DFT results

Crystal & Space group & Case & Theory & Remark & Result \\
\hline
amorphous oxide with a metal composition of In:Ga:Zn = 2:1:1 & - & O atom (bonded to 4 In at 2.10 to 2.38 Å), defect-free, melt-quenched sample 1 & LAK on r²SCAN geometries & such values missed their lab check; a learned potential made the glass; the sign means little, as η is near 1 & ¹⁷O quadrupolar coupling constant C_Q -1.25 MHz \\
O vacancy occupied by two H in amorphous In-Ga oxide with In:Ga = 2:1 & - & - & hybrid DFT (HSE06) & a learned potential made the glass; not checked against measurements; only 4 of 8 sites gave a value; in r2SCAN it would probably ionise first at some sites & standard deviation σ among sites of the smallest one-hop energy barrier for converting two metal-bonded hydrogen atoms into one metal-bonded hydrogen atom and a hydroxyl at charge 0 0.32 eV \\
a Ga dangling bond (backed by two As and one O) near the interface of Al2O3 on Ga-terminated GaAs(001) & - & 0.8 Å into the GaAs from interface 1, the upper cation-terminated (001) face of GaAs against Al2O3, total charge -1, reaction: Ga-H + H in a bond of the channel → bare Ga + H2 & DFT (r2SCAN) & one path at one site in one model; the H2 is bound to the site; an end point may not be fully relaxed; the path dips below its start; only H's modes are counted; not checked against measurements & ΔE$_{ZPE}$‡ (forward, H) 0.011 eV; ZPE(TS) − ZPE(initial state), D isotope 0.008 eV; zero-point vibrational energy correction to the reverse activation barrier, ordinary hydrogen (¹H) -0.012 eV; ZPVE correction to the reverse reaction barrier with D -0.009 eV; zero-point energy of the products minus that of the reactants, with hydrogen 0.023 eV; zero-point energy contribution to ΔE of reaction, with deuterium 0.016 eV \\
electron-impact cracking of WF$_5$Cl gas to WF$_4$Cl⁺ + F + 2e⁻ & - & - & PBE0-D3(BJ)//ωB97X-D3(BJ) & not checked against measurements & thermochemical threshold at 0 K 13.40 eV \\
the aqueous cleavage of the Si-O bond of Si(OSiH3)3-OSiH3 (a cluster model of SiO2) by water (helped by H3PO4) & - & 3 further explicit waters, etchant at 1 mol/L, direct path with no adduct & ωB97M-V/SMD//B3LYP-D4 & this method missed its lab check & Gibbs free energy of the reactant complex relative to the separated reactants at 25 °C 32.8 kJ/mol; free energy of activation (ΔG‡) measured from the separate reactants for replacing one Si-O bond by a new Si-O bond with 4 hydrogen transfers at 25 °C 99.3 kJ/mol; G$_{rel}$ of the product complex (25 °C, reference: infinitely separated reactants) 34.4 kJ/mol \\
B substituting for Si together with added H near the amorphous SiO$_2$/amorphous InGaZnO$_4$ interface (structural model 2) & - & depth in a-SiO$_2$ = 3.0 Å, relative to interface 1 & hybrid DFT (HSE06) & one site in one model; not checked against measurements & binding energy of H relative to a free H atom (positive if bound), charge state +1 before and after binding 3.81 eV; binding energy of H relative to a free H atom (positive if bound), charge state 0 before and after binding 5.43 eV; energy gain on capture of a free H atom (positive if bound), Fermi level at the a-InGaZnO$_4$ valence band maximum 4.84 eV \\
TiO$_2$ glass & - & reaction Ti-O + H2O → Ti-OH + H-O of one molecule with one Ti-O bond, one representative bond, d(Ti–O) = 1.92 Å, forming ∠Ti–O–Ti = 97° and 155°, attacked Ti bound to 6 O, leaving O to 3 Ti & rev-vdW-DF2 on r²SCAN+rVV10 geometries & the same calculation in r2SCAN+rVV10 missed its lab check on reaction energies; a learned potential made the glass; other bonds change too; the search is unsure in glasses with a metal; the attacked bond doesn't fully break & reaction energy relative to the gas-phase molecule and the pristine glass (negative = exothermic) 0.47 eV \\
bare α-Al2O3(0001) & - & C atom (bonded to 4 F) of intact adsorbed CF4, coverage 0.73 per nm² & r²SCAN on r²SCAN+rVV10 geometries & - & Bader charge on C in the ground state 2.61 e \\
gas-phase reaction e + CI → I⁺ + C + 2e & - & - & PBE0-D3(BJ)//ωB97X-D3(BJ) & not checked against measurements & thermochemical threshold at 0 K 13.23 eV \\
Ba$_5$Sn$_3$ & I4/mcm, No. 140 & at the r2SCAN equilibrium geometry & DFT-PBEsol & - & v$_F$ (Fermi-surface average) 3.04 ×10⁵ m/s \\
elementary step CH$_2$CHCH* + * → CHCHCH* + H* on C54-TiSi$_2$(111) with Si termination & - & - & harmonic transition-state theory on RPBE//rev-vdW-DF2 & the surface itself rearranges & log10 k$_f$(200 °C) in s⁻¹ 4.7; log10 k$_f$(300 °C) in s⁻¹ 6.2; log10 k$_f$(400 °C) in s⁻¹ 7.2; log10 of the reverse rate coefficient in s⁻¹ per surface site at 300 °C, for unit coverages of the reacting species 6.0 \\
amorphous InGaZnO4 of low density (5.53 g/cm³) & - & H atom (neighbours Ga at 1.56 Å (which has 3 O); nearest O at 2.28 and 2.43 Å) at interstitial H (charge -1; as H on metal; nearest metals Ga at 1.6 Å, In at 2.5 Å, In at 2.5 Å, Zn at 2.6 Å and Ga at 2.6 Å) & DFT (r2SCAN) & such values missed their lab check, which had only other elements; a learned potential made the glass; usually not the lowest form at this charge & C_Q (e²qQ/h) of ²H 0.075 MHz; asymmetry η$_Q$ of the quadrupole coupling tensor 0.07 \\
aqueous Si–Ge oxidation reaction between H$_2$O$_2$ and the SiH$_2$(OH)–Ge(SiH$_3$)$_3$ molecular cluster model of SiGe & - & 3 additional explicit water molecules, 1 M etchant, stepwise oxidation & ωB97M-V/C-PCM//B3LYP-D4 & this method missed its lab check; ωB97M-V's barriers for Ge and SiGe are far above those from measured etch rates & ΔG‡(25 °C, largest rise from reactants or any earlier minimum) 91.7 kJ/mol; base-10 logarithm of the per-bond Eyring rate in s⁻¹ at 25 °C and an etchant concentration of 1 mol L⁻¹ -3.3 \\
interstitial Ga solute atom in hydrogenated amorphous silicon carbonitride SiCN:H (39% H) & - & q = +3, midgap Fermi level, mean over the most stable site in each supercell & r²SCAN+rVV10 on r²SCAN geometries & not checked against measurements; the glass is a bond-switching model; the glass settled further in some cells & solution energy with respect to elemental bulk Ga 6.20 eV; solution energy relative to a free gallium atom 3.17 eV \\
alpha-Ga2O3 & R-3c & interstitial Cr & hybrid DFT (HSE06) & this charge state isn't settled & nearest-neighbour Cr–O distance, charge state +4 1.77 angstrom; nearest-neighbour Cr–O distance, charge state +3 1.95 angstrom; nearest-neighbour Cr–O distance, charge state +2 2.02 angstrom \\
elementary step CHC(C)CH* + * → CHCC* + CH* on Mo(111) & - & - & optB88-vdW//rev-vdW-DF2 & the same calculation in rev-vdW-DF2 missed its lab check; the barrier may be too low, as DFT didn't follow the whole path & activation barrier relative to the adsorbed reactant 0.79 eV \\